DFT results

tetragonal Au3Ag2 (P4/m) by EAM (force field) → polycrystalline shear modulus in the Voigt-Reuss-Hill approximation 33.34 GPa, Hill-averaged Young's modulus 92.83 GPa, elastic stiffness constant C11 184.3 GPa, elastic stiffness constant C12 123.7 GPa, elastic stiffness constant C13 129.3 GPa, elastic stiffness constant C33 161.3 GPa
orthorhombic B2AlIn5Sb4As4 (Imm2) by PET-OMat-S (machine-learned potential) → cell volume per atom 27.3 Å3/atom
monoclinic Co5Pd4Ni3 (Cm), neutral Co_Pd (next to 4 Co, 2 Ni and 6 Pd), periodic cell with 36 atoms by r²SCAN → N(E) within ~0.4 eV of EF 0.946 states/eV per atom, spin polarization near the Fermi level -72.02 %, net spin magnetic moment per cell 40.62 μ_B, largest on-site spin moment 2.102 μ_B
rhombohedral In7P6As (R3m) by PET-OMAD-S (machine-learned potential) → compression modulus 63 GPa
tetragonal InCu5Ga2 (I4/mmm) by PET-OMAD-S (machine-learned potential) (remark: doubtful: it relaxed to a cell whose proportions differ from the given one's by over 8%) → cell volume per atom 13.5 Å3/atom
SrNi2In2, (001) film, about 10 Å thick (on the ordered crystal's own axes), with Tl for the outermost In by HISS+SOC → calculated band gap Eg 0.00 eV
tetragonal Ti3TaRu2 (P4/mmm) by HSE06 → N(E) within ~0.2 eV of EF 0.545 states/eV per atom
hexagonal Au2Sb (P6_3/mmc), Sn_Sb, site fraction 1/8 by r²SCAN → substitution energy -0.32 eV
orthorhombic In5Ga3P6Sb2 (Fmm2), neutral Cu_i, vs. pure elements, 32 atoms/cell by PET-OMat-S+D3(BJ) (machine-learned potential) → defect formation enthalpy ΔHf 1.35 eV
NaCaClBr2 (Cmcm), (100) surface, 4.1 Å film by HSEsol → calculated band gap Eg 5.13 eV
tetragonal V4MoMn5(110) slab (P4/mmm), 4.0-Å-thick slab by HISS (remark: doubtful) → N(E) within ~0.2 eV of EF 0.542 states/eV per atom
zinc aluminate spinel (Fd-3m), S_O, site fraction 1/16 by MACE-MPA-0 (machine-learned potential) → substitution energy 4.43 eV
cubic CaScZnGa (F-43m) by r²SCAN → cell volume per atom 21.0 Å3/atom
trigonal dititanium nitride(10-11) slab (P-31m), 6.5-Å-thick slab by HSE06 (remark: doubtful: it includes the strain energy of another functional's geometry) → γ_surf 2.37 J m⁻²
Cu2CdGeTe4 (I-42m), Mo substituting for Cd, 1 in 5 by r2SCAN+rVV10 (remark: doubtful) → substitution energy 2.42 eV
Sr2Mo12PS15 (R3) by r²SCAN → lattice parameter a 9.264 Å, c 23.41 Å